Within r2SCAN, PdSc3O6 [R-3] is found to have a distance to the convex hull of 71 meV/atom, a cohesive energy (E_coh) of 6.29 eV atom⁻¹ and a calculated density of 4.69 g/cm³.
Within r2SCAN, Ta2W5Mo [Pbam] is found to have an average volume of tantalum atoms by Bader partitioning of 14.2 Å³, an average volume of tungsten atoms by Bader partitioning of 17.2 Å³ and an average volume of molybdenum atoms by Bader partitioning of 16.1 Å³.
Li3Cr2PuS6 [C2/m] was studied in r2SCAN, where its n-type DOS effective mass equals 2.6 m_0, its electron effective density of states (Nc) at 300 K equals 1.1e+20 cm⁻³, its spacing of the two lowest conduction bands in the spin channel of the CBM equals 0.00 eV, its E_CBM(opposite spin) − E_CBM equals 0.39 eV, its hole effective mass equals 2.5 m_0 and its hole density-of-states effective mass equals 1.8 m_0.
Sr2YMn2AlO7 [Ima2] was studied in r2SCAN+U shifted to the HSE06 gap, where its computed absorption onset relative to the band gap equals 0.94 eV, its photon energy at which the direct absorption coefficient reaches 10 μm⁻¹ equals 4.73 eV, its direct absorption coefficient at 589 nm equals 0.00 per μm and its η_max of an ideal 0.5 μm thick solar cell (direct transitions only) equals 2.3 %.
Within r2SCAN, TiNbVW [F-43m] is found to have a Ti-site μ_spin magnitude (incl. SOC) of 0.77 μB, a Nb-site μ_spin magnitude (incl. SOC) of 0.17 μB, a V-site μ_spin magnitude (incl. SOC) of 1.50 μB, a W-site μ_spin magnitude (incl. SOC) of 0.37 μB and a total spin mag. moment incl. SO coupling of 2.50 μB per formula unit.
Y2CrC2 [C2/m] was studied in r2SCAN, where its average QTAIM charge of Y equals 1.68 e, its average QTAIM charge of Cr equals 0.53 e and its average QTAIM charge of C equals -1.95 e.
BaLa4Ti4O15 [P3c1] was studied in r2SCAN shifted to the HSE06 gap, where its ordinary index n_o at 589 nm (E ⊥ c) equals 2.31 and its n (E ∥ c, λ = 589 nm) equals 2.18.
Within r2SCAN, Ag3MoI2Br6 [C2/m] is found to have a Curie point of 148 K, a T_MF of 199 K, a Weiss temperature of 199 K and a spin wave (SW) bandwidth W_SW of 161 meV.
ZnFe3(P2O7)2 [P21/c] was studied in r2SCAN+U, where its Zn 3d PDOS per atom integrated over occupied states equals 10, its centre of gravity of the occupied Zn 3d states with respect to the top of the valence band equals -6.35 eV, its Fe 3d PDOS per atom integrated over occupied states equals 6.2, its centre of gravity of the occupied Fe 3d states with respect to the top of the valence band equals -3.55 eV, its P 3p PDOS per atom integrated over occupied states equals 1.0 and its centre of gravity of the occupied P 3p states with respect to the top of the valence band equals -6.96 eV.
CaAl11 [I41/amd] was studied in r2SCAN, where its ΔE_f equals 0.0 eV atom⁻¹.
C8H12N6O3 [P-1] was studied in r2SCAN+rVV10, where its conduction-band effective mass equals 3.90 m_0.
ScCrO4 [C2221] was studied in r2SCAN+U shifted to the HSE06 gap, where its computed absorption onset relative to the band gap equals 0.12 eV, its photon energy at which the direct absorption coefficient reaches 10 μm⁻¹ equals 1.92 eV, its direct absorption coefficient at 589 nm equals 19 per μm and its η_max of an ideal 0.5 μm thick solar cell (direct transitions only) equals 20.6 %.
Within r2SCAN+rVV10, LaAsSe [Pnma] is found to have a main component V_zz of the EFG tensor at La of 4.32 ×10²¹ V/m², a quadrupole asymmetry parameter for lanthanum of 0.81, a La quadrupolar coupling constant C_Q (absolute value) of 21.5 MHz, a highest ν_NQR(La) of 4.29 MHz, a main component V_zz of the EFG tensor at As of -33.2 ×10²¹ V/m² and a quadrupole asymmetry parameter for arsenic of 0.31.
Within r2SCAN, ScHfInAl [P4mm] is found to have a Sc 3d PDOS per atom integrated over occupied states of 1.9, a barycentre of the filled part of the Sc 3d band referenced to the Fermi energy of -1.42 eV, a Hf 5d PDOS per atom integrated over occupied states of 3.1, a barycentre of the filled part of the Hf 5d band referenced to the Fermi energy of -1.89 eV, an In 5s PDOS per atom integrated over occupied states of 1.1 and a barycentre of the filled part of the In 5s band referenced to the Fermi energy of -6.14 eV.
Within r2SCAN+rVV10 shifted to the HSE06 gap, CsCeTe2 [R-3m] is found to have a computed absorption onset relative to the band gap of 1.20 eV, a photon energy at which the direct absorption coefficient reaches 10 μm⁻¹ of 3.60 eV, a direct absorption coefficient at 589 nm of 0.00 per μm and a η_max of an ideal 0.5 μm thick solar cell (direct transitions only) of 6.1 %.
Within r2SCAN+rVV10, Ba6RhAs2Br3 [C2/m] is found to have a main component V_zz of the EFG tensor at Rh of 0.15 ×10²¹ V/m², a quadrupole asymmetry parameter for rhodium of 0.96, a main component V_zz of the EFG tensor at As of 3.81 ×10²¹ V/m², a quadrupole asymmetry parameter for arsenic of 0.00, an As quadrupolar coupling constant C_Q (absolute value) of 28.6 MHz and a highest ν_NQR(As) of 14.3 MHz.
Within r2SCAN+rVV10 shifted to the HSE06 gap, AgCdBr4 [P2/m] is found to have a computed absorption onset relative to the band gap of 0.15 eV, a photon energy at which the direct absorption coefficient reaches 10 μm⁻¹ of 1.13 eV, a direct absorption coefficient at 589 nm of 24 per μm and a η_max of an ideal 0.5 μm thick solar cell (direct transitions only) of 26.4 %.
CaNiCu2Ga4 [R-3m] was studied in r2SCAN, where its nearest-neighbour bond length d(Cu–Ga) equals 2.49 Å, its nearest-neighbour bond length d(Ni–Ga) equals 2.53 Å and its nearest-neighbour bond length d(Ca–Ga) equals 3.08 Å.
Within r2SCAN, Th3SnC [Cmcm] is found to have a nearest-neighbour bond length d(Th–C) of 2.62 Å and a nearest-neighbour bond length d(Th–Sn) of 3.30 Å.
The 119Sn Mössbauer spectrum of Mg3InSn2 [C2/c] was studied in r2SCAN, where its Sn IS vs. CaSnO3 or SnO2 equals 2.35 mm/s, its Sn quadrupole splitting equals -1.25 mm/s, its main component V_zz of the EFG tensor at Sn equals 14.9 ×10²¹ V/m² and its quadrupole asymmetry parameter for tin equals 0.20.
CaPd10P3 [Fm-3m] was studied in r2SCAN, where its real part of the relative permittivity at 633 nm equals -5.7 and its imaginary part of the dielectric function at 633 nm equals 18.
BaSrZnGa [R3m] was studied in r2SCAN+rVV10, where its CIE L* equals 79, its colour parameter a* equals -3, its b* coordinate in CIELAB colour space equals 13 and its CIELAB chroma equals 13.
Y4SiTe2Se [P2/m] was studied in r2SCAN+rVV10, where its Te 5p PDOS per atom integrated over occupied states equals 4.6, its barycentre of the filled part of the Te 5p band referenced to the Fermi energy equals -4.07 eV, its Se 4p PDOS per atom integrated over occupied states equals 4.6 and its barycentre of the filled part of the Se 4p band referenced to the Fermi energy equals -4.99 eV.
Within r2SCAN, ZrNbSb [I4/mmm] is found to have a bandgap calculated with spin–orbit coupling (SOC) of 0.00 eV.
Within r2SCAN, La3FeIn [Pm-3m] is found to have a single-crystal elastic constant C11 of 80.2 GPa, a single-crystal elastic constant C12 of 34.9 GPa and a single-crystal elastic constant C44 of 24.9 GPa.
Within r2SCAN, FePd6Au [P4/mmm] is found to have a G-modulus of 55.9 GPa, an E of 152 GPa, a Poisson's ratio σ of 0.36, a calculated density of 12.4 g/cm³, a bulk modulus B of 180 GPa and a universal elastic anisotropy (A_U) of 1.0.
Within r2SCAN+rVV10, BaAs2Te4 [Fdd2] is found to have a distance to the convex hull of 87 meV/atom, a cohesive energy (E_coh) of 3.16 eV atom⁻¹, a calculated density of 5.70 g/cm³ and a formation enthalpy with spin-orbit coupling of -0.532 eV atom⁻¹.
Within r2SCAN, BaPdZnSn2 [I-4m2] is found to have a volume-normalised absorption cross-section of a small spherical particle in water over 400–700 nm of 18 μm²/μm³ and a volume-normalised absorption cross-section of a small spherical particle in water over 700–1350 nm of 8.8 μm²/μm³.
Within r2SCAN+rVV10, Zr3BiTe [P21/m] is found to have a Zr 4d PDOS per atom integrated over occupied states of 3.2, a barycentre of the filled part of the Zr 4d band referenced to the Fermi energy of -1.71 eV, a Bi 6s PDOS per atom integrated over occupied states of 1.6, a barycentre of the filled part of the Bi 6s band referenced to the Fermi energy of -11.51 eV, a Bi 6p PDOS per atom integrated over occupied states of 3.6 and a barycentre of the filled part of the Bi 6p band referenced to the Fermi energy of -3.21 eV.
Ta3W2Mo3 [Pmmm] was studied in r2SCAN (remark: metallic, and in good metals electrons carry most of the heat), where its bulk modulus divided by modulus of rigidity equals 2.52, its longitudinal sound velocity equals 5.13 km/s, its shear-wave speed c_s equals 2.61 km/s, its average acoustic velocity equals 2.93 km/s, its Debye temperature (Θ_D) equals 343 K and its κ_L,min equals 0.89 W/mK.
Within r2SCAN+U, NiNb2O6 [P1] is found to have a hydrostatic pressure coefficient of the energy gap of -22.8 meV/GPa, a computed change in band gap per unit volumetric strain of 3.63 eV, a d ln M/d ln V of 0.07 and a bulk modulus B of 159 GPa.
V [Im-3m] was studied in r2SCAN, where its G-modulus equals 30.0 GPa, its E equals 85.6 GPa, its Poisson's ratio σ equals 0.43, its calculated density equals 6.38 g/cm³, its bulk modulus B equals 194 GPa and its universal elastic anisotropy (A_U) equals 2.5. Measurements on it find a shear modulus of 46.7 GPa (A2), a Young's modulus of 128 GPa (bcc), a Poisson's ratio of 0.37 (bcc), a density of 6.11 g/cm³ (bcc) and a bulk modulus of 161.9 GPa (bcc).